{"compound": "amorphous HfO2 slab terminated by 6.7 F per nm²", "system": "tricarbonyl(trimethylenemethane)ruthenium adsorbed on a full inhibitor layer of aniline (bound by aniline → aniline*; 3.3 per nm²), less one molecule per cell,, simulation cell cross-section 1.19 nm²", "method": "transition-state theory on optB88-vdW//r2SCAN+rVV10", "remark": "not checked against measurements; one patch of a glass that a learned potential made; the slab has a lower form; with estimated vibrations", "Arrhenius activation energy of molecular desorption (250 °C) [eV]": 0.84, "log10 of the rate constant of molecular desorption in s⁻¹ (150 °C)": 7.5, "log10 of the rate constant of molecular desorption in s⁻¹ (250 °C)": 9.4, "log10 of the rate constant of molecular desorption in s⁻¹ (350 °C)": 10.7}